First-principles data

bare wurtzite ZnO(10-10), ligand transfer O* + GeF4 → O-GeF3* + F*, which hands F to a top Zn atom (originally bonded to 3 O), 1.34 nm² cell / r²SCAN+rVV10 (remark: the saddle covers only a later part of the step) / interatomic F-Zn distance in the activated complex (bond made by the reaction): 1.96 angstrom / interatomic Ge-O distance in the activated complex (bond made by the reaction): 1.91 angstrom / germanium-fluorine distance in the transition-state geometry, for the bond that breaks: 2.63 angstrom / lower-bound estimate of the imaginary harmonic frequency at the transition state: 82 1/cm